Simulation summary

Ta2CrMn3 (space group R-3m), spins 120° order
functional: DFT (PBEsol)
remark: doubtful
density of states within about 0.2 eV of the Fermi level: 1.740 states/eV per atom

Hf4Mn2Fe3Co3 (space group C2/m)
functional: DFT (PBEsol)
formation energy: -0.3 eV per atom